LuGa2AlO6 (R-3)
functional: MACE-MPA-0 (machine-learned potential)
elastic constant C44: 62.46 GPa
Poisson's ratio (Hill average): 0.273
longitudinal speed of sound in a polycrystal: 6.444 km/s
transverse speed of sound in a polycrystal: 3.603 km/s
elastic Debye temperature: 537.6 K

HfTi2C2N (P3m1)
functional: MACE-MPA-0 (machine-learned potential)
elastic constant C44: 192.1 GPa
Poisson's ratio (Hill average): 0.212
longitudinal speed of sound in a polycrystal: 7.987 km/s
transverse speed of sound in a polycrystal: 4.830 km/s
elastic Debye temperature: 719.3 K

Cd₂HgZnS₄ (No. 115)
functional: DFT (PBEsol)
hole mass (harmonic mean over directions): 0.225 m_e
shear modulus (Hill average): 19.98 GPa
Young's modulus (Hill average): 54.37 GPa
elastic constant C11: 96.88 GPa
elastic constant C12: 38.48 GPa

BiNbO₄ (bismuth orthoniobate) (No. 36), -1% (001) biaxial strain
functional: r2SCAN meta-GGA
longest distance from Bi to its first shell of neighbours: 2.741 Å
strain normal to the (001) plane: 0.819 %

BaGa2Te4 (P4/nbm)
functional: r2SCAN meta-GGA
lowest optical phonon at the zone centre (negative if imaginary): 31.29 cm⁻¹
mean lattice thermal conductivity at 300 K: 1.742 W/(m K)
lattice thermal conductivity across the c axis at 300 K: 1.234 W/(m K)
lattice thermal conductivity along the c axis at 300 K: 2.760 W/(m K)
mean lattice thermal conductivity at 300 K with a single isotope of each element: 1.768 W/(m K)

SnS₂ (stannic sulfide) (No. 33)
functional: DFT (PBEsol)
volume: 27 Å³ per atom

L12 Cu₃Al
functional: PET-OMat-S (machine-learned potential)
volume: 12 Å³ per atom

V₂Pd (No. 69)
functional: PET-OMat-S (machine-learned potential)
remark: without LO-TO splitting
highest zone-center phonon frequency: 290 cm⁻¹

FrTl₂NbS₄ (No. 121), uniaxial strain ε = +0.8% along [110]
functional: PET-MAD-S 1.6+D3(BJ) (machine-learned potential)
energy relative to the unstrained cell: -0.778 meV/atom
uniaxial stress, positive in tension: -0.385 GPa

HfTiRuPtSb₂ (No. 9), uniaxial strain ε = +2.4% along [010]
functional: optB88-vdW
calculated smallest direct gap: 0.944 eV

In2Al2PSbAs2 (Pm)
functional: HSE06 hybrid DFT
calculated band gap: 1.3 eV

Ti₃Ir₂Pt (No. 123), +2.4% (001) biaxial strain
functional: DFT (PBEsol)
lowest optical phonon at the zone centre (negative if imaginary): 60.99 cm⁻¹